DFT results

r²SCAN gives Ni$_{8}$Ru in I4/mmm, tetragonal a frequency of the lowest Γ-point optical mode (negative values denote imaginary frequencies) of 166.2 cm-1. r²SCAN gives HgCdMg$_{2}$Te$_{4}$ in P3m1, trigonal a harmonic mean of the directional hole effective masses of 0.240 m_e. r²SCAN+D3(BJ)-ATM gives ScCsS$_{2}$ in P6$_{3}$/mmc, hexagonal (at 6 GPa) (remark: without LO-TO splitting) a highest Γ-point phonon frequency of 402 cm-1. HSE predicts that La2SbTe in R-3m has a frequency of the lowest Γ-point optical mode (negative values denote imaginary frequencies) of 95.95 cm-1.